According to r²SCAN, trigonal Ac2O3 (actinium oxide) (P-3m1) has a density ρ of 9.09 g/cm³, an E_hull (compound itself excluded from the hull) of -463 meV atom⁻¹ and a cohesion energy of 6.70 eV atom⁻¹. In experiments on it, the density is 9.19 g/cm³ (printed as specific gravity).